First-principles data

Within PBE, the (11-20) surface of SnSiGe2 [R3m] (6.2 Å film, hydrogen-capped) is found to have a theoretical lowest direct band-gap energy E_dir of 1.514 eV. Within HSE06@PBE, the (11-20) face of PbSrF4 [R-3m] (film 8.4 angstroms in thickness) is found to have a theoretical lowest direct band-gap energy E_dir of 6.274 eV. Experimentally, bulk SnO2 (tetragonal, P42/mnm) has a band gap of 3.6 eV. Within TPSS, the (110) face of cassiterite (tin dioxide) (film 10.1 angstroms in thickness) is found to have a theoretical lowest direct band-gap energy E_dir of 1.020 eV. Within r²SCAN, the (11-20) face of AlGa2Sb3 [P3m1] (film 4.3 angstroms in thickness) is found to have a theoretical lowest direct band-gap energy E_dir of 1.568 eV.